Simulation summary

crystal; space group; case; theory; result
Ga2TeSe; P63mc; -; mTASK; harmonic average of the effective mass of holes over crystal directions 0.433 m_0
Na2AlH5; P4/mmm; +3.6% biaxial strain in the (110) plane; EV93; "harmonic average of the effective mass of holes over crystal directions 1.154 m_0; median optical transition energy 7.473 eV"